crystal & symmetry & system & theory & remark & result \\
\hline
cubic Y$_2$O$_3$ & Ia$\bar{3}$, #206 & $\mathrm{Hf_{Y}}$–$\mathrm{F_{O}}$ pair, charge -1, spin 1/2, on the Y site with 6 O at a mean 2.28 Å, about C1 symmetry & r²SCAN on HSE06 geometries & - & total net spin on fluorine atoms 0.00 electrons; total net spin on hafnium atoms 0.00 electrons; total net spin on oxygen atoms 0.37 electrons; total net spin on yttrium atoms 0.62 electrons \\
HfZrO4 & Pc & F on O's site next to La on Hf's site, polar orthorhombic phase, Hf and Zr in alternate (001) planes, charge +1, spin 1/2, on the O site with 1 Hf and 2 Zr at a mean 2.11 Å, about C1 symmetry & DD-PBE0 on HSE06 geometries & a lower, rearranged state exists & total net spin on fluorine atoms 0.00 electrons; total net spin on hafnium atoms -0.02 electrons; total net spin on lanthanum atoms 0.03 electrons; total net spin on oxygen atoms 0.99 electrons; total net spin on zirconium atoms -0.01 electrons \\
wurtzite GaN & P63mc & F on N's site next to Mn on Ga's site, charge +2, spin 2, about Cs symmetry & DFT-HSE06 & - & total net spin on fluorine atoms 0.05 electrons; total net spin on gallium atoms 0.08 electrons; total net spin on manganese atoms 3.88 electrons; total net spin on nitrogen atoms -0.02 electrons \\
monoclinic ZrO$_2$ & - & $\mathrm{F_{i}}$–$\mathrm{Nb_{Zr}}$ pair, charge -1, spin 1/2, about C1 symmetry & DD-PBE0 on HSE06 geometries & - & total net spin on fluorine atoms 0.00 electrons; total net spin on niobium atoms 0.76 electrons; total net spin on oxygen atoms 0.19 electrons; total net spin on zirconium atoms 0.04 electrons \\
Si & - & $\mathrm{F_{i}}$–$\mathrm{S_{Si}}$ pair, charge 0, spin 1/2, about Cs symmetry & DFT-HSE06 & probably depends on the cell's size; sensitive to the k-mesh & total net spin on fluorine atoms 0.02 electrons; total net spin on sulfur atoms 0.03 electrons; total net spin on silicon atoms 0.95 electrons \\
polar orthorhombic HfO$_2$ & Pca2$_1$, #29 & $\mathrm{N_{O}}$–$\mathrm{F_{O}}$ pair, charge +1, spin 1/2, on the O site with 3 Hf at a mean 2.10 Å and the O site with 3 Hf at a mean 2.10 Å, about C1 symmetry & PBEsol on HSE06 geometries & the electron may be partly the host's own & total net spin on fluorine atoms 0.00 electrons; total net spin on hafnium atoms -0.01 electrons; total net spin on nitrogen atoms 0.76 electrons; total net spin on oxygen atoms 0.25 electrons \\